Calculated properties

- Zn8Au2Pt (space group No. 12): r2SCAN imaginary part of the interband dielectric function at 3 eV 12, imaginary part of the interband dielectric function at 5 eV 4.1
- Ir5CoMo2 (space group No. 38): r2SCAN largest magnetic moment from the spin density integrated over an atomic sphere 1.71 Bohr magnetons